Task: estimate the PBE+D3(BJ) result for trigonal ordered Hf₀.₈Zr₀.₂Se₁.₈Te₀.₂ [P3m1, no. 156].
Answer: cell length a 3.730 angstrom and cell parameter along the c axis 30.67 angstrom

Q: What does HSE06 give for the (111) surface of C [Fd-3m] (4.1 Å film, hydrogen-capped)?
A: The VBM depth below vacuum is 4.8 eV.

Q: What does MACE-MPA-0 (machine-learned potential) give for zinc-blende gadolinium monoxide (remark: not the ground state)?
A: The formation energy from the elements is -2.8 eV/atom.

Task: estimate the PBE+D3(BJ) result for a neutral tellurium monovacancy (VTe) (site 5 of 8) in triclinic Sb₆SeTe₈ [P1, no. 1] (30-atom cell, from the pure elements).
Answer: E_form 1.5 eV

Q: What does GGA-PBEsol give for a (001) film of TiSi2 (about 11 Å thick, with Zr for the outermost Ti)?
A: The workfunction is 3.4 eV.

Task: estimate the PET-OMAD-S+D3(BJ) (machine-learned potential) result for monoclinic lithium tetrachlorogallate [C2/m, no. 12].
Answer: cell volume per atom 20 Å3/atom

Task: estimate the LDA (VWN) result for the (111) surface of Mo [Im-3m] (5.5 Å film).
Answer: DOS within ~0.2 eV of E_F 1.301 states/eV per atom

Q: What does GGA-PBEsol give for a titanium substitutional on lutetium (TiLu) in L12 LuPd₃ (12.5% Ti) (remark: doubtful)?
A: The DOS within ~0.4 eV of E_F is 0.447 states/eV per atom.

Q: What does GGA-PBE give for a (010)-oriented monoclinic ordered NbAs₀.₅P₀.₅ surface [Cm, no. 8] (8.5 Å film)?
A: The surface energy σ is 2.4 J m-2.

Task: estimate the GGA-PBEsol result for the (110) surface of TiTaSi4 [F222] (6.2 Å film).
Answer: average distance from each atom to its closest neighbor 2.438 angstrom, film thickness (nucleus to nucleus) 5.537 angstrom and shortest interatomic contact 2.369 angstrom

Task: estimate the WC result for the (010) surface of Sb4Se3Te3 [C2/m] (6.2 Å film) (remark: doubtful: it includes the strain energy of another functional's geometry).
Answer: surface energy σ 0.6 J m-2

Q: What does HSEsol give for an ultrathin sheet of orthorhombic GeAsSe [Pnna, no. 52] (1 layer)?
A: The VBM depth below vacuum is 6.3 eV.

Task: estimate the SevenNet-l3i5 (machine-learned potential) result for a (010)-oriented monoclinic NbW₂Mo₂ surface [Cm, no. 8] (4.5 Å film).
Answer: surface energy σ 2.7 J m-2

Task: estimate the revTPSS result for cubic ordered Al₀.₂₅In₀.₇₅Sb [P4̄3m, no. 215] (remark: doubtful: it includes the strain energy of another functional's geometry).
Answer: InSb–AlSb mixing energy (F4̄3m endmembers as reference) 6.048 meV atom⁻¹

Q: What does GGA-PBE give for a (110)-oriented orthorhombic IrCo₃ surface [Cmc2₁, no. 36] (13.1 Å film)?
A: The DOS within ~0.2 eV of E_F is 1.195 states/eV per atom, the spin polarization ratio near the Fermi energy is -41.98 % and the largest single-site spin moment (m_max) is 1.926 μB.

Task: estimate the HSE06 result for a (112̄0)-oriented hexagonal ordered Sc₀.₅Al₀.₅N surface [P6̄m2, no. 187] (5.2 Å film).
Answer: computed E_g^dir 2.005 eV

Q: What does GGA-PBEsol give for a (110)-oriented CuAu-type NiPt surface (9.5 Å film)?
A: The average distance from each atom to its closest neighbor is 2.566 angstrom, the film thickness (nucleus to nucleus) is 7.538 angstrom and the shortest interatomic contact is 2.543 angstrom.

Q: What does GGA-PBE give for a (100)-oriented orthorhombic MgZr₂TiBi₂ surface [Immm, no. 71] (6.3 Å film)?
A: The surface energy σ is 0.9 J m-2.

Q: What does GGA-PBE give for a (112̄0)-oriented rhombohedral yttrium orthoaluminate surface [R3̄c, no. 167] (8.0 Å film)?
A: The surface energy σ is 1.2 J m-2.

Q: What does HSE06 give for trigonal InGaAlAs₃ [P3m1, no. 156]?
A: The computed E_g^dir is 1.029 eV.

Measurements on TiO2 (rutile, P42/mnm) find a mean surface energy of 2.2 J/m² (anhydrous surface).
Task: estimate the LDA result for a (001)-oriented orthorhombic titania surface [Pnma, no. 62] (9.1 Å film) (remark: doubtful: it includes the strain energy of another functional's geometry).
Answer: surface energy σ 1.1 J m-2

Q: What does PET-OMat-S (machine-learned potential) give for Ga substituting for Ge in ScTaGe2Te2 [P4mm] (1 in 8)?
A: The energy of substitution is 0.1 eV.

Q: What does PBE+D3(BJ) give for an ultrathin sheet of tetragonal V₂CO₂ [I4̄m2, no. 119] (2 layers)?
A: The workfunction is 5.3 eV.

Task: estimate the GGA-PBEsol result for a (100)-oriented tetragonal lanthanum copper oxyselenide surface [P4/nmm, no. 129] (8.1 Å film).
Answer: conduction band minimum below the vacuum level 2.3 eV